Computed values

When the reaction RuCp2(g) + 8/3 HCHO(g) → Ru(s) + 5 C2H2(g) + 8/3 CO(g) + 8/3 H2(g) is calculated with r2SCAN+rVV10//rev-vdW-DF2 (remark: this method missed its lab check, putting depositions too far uphill), the reaction energy (electronic) is 12.44 eV, the ΔG_rxn (200 °C, each gas at 1 bar) is 6.57 eV, the ΔG_rxn (300 °C, each gas at 1 bar) is 5.53 eV and the ΔG_rxn (400 °C, each gas at 1 bar) is 4.48 eV.
When the deposition of W(s) from WCl6(g) and 3/2 CH3OH(g), releasing 3/2 CO(g) and 6 HCl(g) is calculated with RPBE//rev-vdW-DF2 (remark: this method missed its lab check, putting depositions too far uphill), the reaction energy (electronic) is 2.90 eV, the ΔG_rxn (200 °C, each gas at 1 bar) is -1.11 eV, the ΔG_rxn (300 °C, each gas at 1 bar) is -1.81 eV and the ΔG_rxn (400 °C, each gas at 1 bar) is -2.50 eV.